When the interstitially B-doped (112)[1-10] STGB in theta-phase CuAl<sub>2</sub> (solute coverage of 1.21 nm⁻²) is calculated with RPBE (remark: not checked against measurements; may include another fault beside the boundary; a lower structure may exist; the solute's site lies off the boundary plane; the functionals disagree on the sign), the segregation energy relative to the equivalent site in bulk CuAl<sub>2</sub> (negative if bound), most stable site is 0.04 eV.